crystal & symmetry & case & functional & result \\
\hline
ScAgSe$_{2}$ & No. 156 & - & HSE & calculated least direct gap 2.43 eV \\
(111)-oriented Sn$_{2}$NaSe$_{3}$ surface & No. 12 & - & r²SCAN+rVV10 & surface energy 0.38 J/m2 \\
Cu7AuP16 & P1 & - & r²SCAN & formation energy -0.15 eV/atom \\
HfTi2N3 & Immm & (103) surface & r²SCAN & adsorption energy of whole H2O in r2SCAN -0.75 eV \\
Bi$_{2}$PbTe$_{4}$ & No. 166 & - & HSE06+D3 & volume 32.5 Å³/atom \\
Li2BaTa2O7 & I4/mmm & - & r²SCAN+rVV10 & density 7.29 g/cm³; energy above competing phases 11 meV/atom; cohesive energy 6.58 eV/atom \\
(110)-oriented Tl$_{3}$Pu$_{2}$ surface & No. 139 & - & r²SCAN & surface energy 0.61 J/m2 \\
ordered In$_{1.5}$Al$_{0.5}$O$_{3}$ & No. 206 & - & r²SCAN+rVV10 & bulk modulus 185 GPa \\